Simulation summary

interstitial H atom beneath the Cu(111) surface, 2.0 H nm⁻², minimum-energy site for 2.15 Å ≤ depth ≤ 4.3 Å; rev-vdW-DF2; ΔE_abs for ½ H2(g) → H(abs) (exothermic negative): 0.50 eV
subsurface interstitial O under the N-terminated ε-TaN(10-11) surface, 1.2 O atoms/nm², most stable site 2.15 to 4.3 Å deep; rev-vdW-DF2 (remark: this method missed its lab check on pure metals); oxygen absorption energy from H2O gas with release of H2 gas (positive = endothermic): 0.03 eV; relative energy (on-surface oxygen taken as zero): 2.35 eV
subsurface interstitial F in stepped Ir(211), 1.4 F nm⁻², minimum-energy site for 2.15 Å ≤ depth ≤ 4.3 Å; rev-vdW-DF2 (remark: this method missed its lab check on pure metals; metastable, as a structure with a displaced host atom lies over 1 eV lower); solution energy E_sol of F relative to HF(g) − ½ H2(g) (E_sol < 0 exothermic): 6.60 eV; relative energy (on-surface fluorine taken as zero): 7.03 eV
subsurface interstitial F under the Ti(0001) surface, 1.9 F atoms/nm², most stable site up to 2.15 Å deep; r²SCAN+rVV10 on rescaled rev-vdW-DF2 geometries (remark: the same calculation in rev-vdW-DF2 missed its lab check on pure metals; magnetic, but relaxed without spin); solution energy E_sol of F relative to HF(g) − ½ H2(g) (E_sol < 0 exothermic): -0.74 eV; relative energy (on-surface fluorine taken as zero): 2.55 eV
subsurface interstitial C under the Si-terminated ZrSi2(021) surface, axes c < a < b, 1.6 C atoms/nm², most stable site up to 2.58 Å deep; RPBE on rescaled rev-vdW-DF2 geometries (remark: the same calculation in rev-vdW-DF2 missed its lab check on pure metals; a host atom moved far off its site); absorption energy (C referenced to gas-phase CH4 − 2 H2, negative = exothermic): 2.49 eV; relative energy (on-surface carbon taken as zero): 0.69 eV
interstitial S atom beneath the Ru(10-10) surface, 1.4 S nm⁻², minimum-energy site for 2.15 Å ≤ depth ≤ 4.3 Å; RPBE on rescaled rev-vdW-DF2 geometries (remark: the same calculation in rev-vdW-DF2 missed its lab check on pure metals; metastable, as a structure with a displaced host atom lies lower); sulfur absorption energy from H2S gas with release of H2 gas (positive = endothermic): 3.96 eV; relative energy (on-surface sulfur taken as zero): 6.21 eV